tetragonal ScZn8 (I4/mmm, tetragonal) / DFT (r2SCAN) / volume-specific absorption cross-section σ_abs/V of a small sphere in H₂O (400–700 nm) 9.8 μm²/μm³ / volume-specific absorption cross-section σ_abs/V of a small sphere in H₂O (700–1350 nm) 2.3 μm²/μm³
tetragonal CaRh4As2 (P42/mnm, tetragonal) / DFT (r2SCAN) / ⟨V_Bader⟩(Ca) 12.8 Å³ / ⟨V_Bader⟩(Rh) 16.8 Å³ / ⟨V_Bader⟩(As) 16.8 Å³